Calculations on an isolated Al adatom on Cu(110) under 3% biaxial tensile strain with r²SCAN+rVV10 (remark: the adatom is metastable, as it's lower once it enters or rearranges the surface) yield a closest Cu separation at the energetically most favourable adsorption site of 2.38 Å, an adsorption height at the most stable site, measured from the clean surface's topmost atom of 1.15 Å, a Bader charge at the most stable site of 0.97 e and an unsigned Hirshfeld spin moment of the adatom in its ground-state adsorption site of 0.00 μ_B.